Calculated properties

Task: estimate the HSE06 hybrid DFT result for Sr$_2$AuAs (R$\bar{3}$m) (with the lattice vectors of Sr$_2$AuP).
Answer: calculated band gap E$_g$ 0.66 eV

Q: What does HSE06 hybrid DFT give for WMo3 (Immm) (on the lattice of TiMo3)?
A: The calculated band gap E$_g$ is 0.00 eV.

Task: estimate the HSE06 hybrid DFT result for Ti6Mn3TlIn2 (Cmmm).
Answer: calculated band gap E$_g$ 0.00 eV

Task: estimate the DD-r2SCANH result for ordered Mg$_{0.875}$Cd$_{0.125}$O (Pmmm).
Answer: calculated band gap E$_g$ 6.23 eV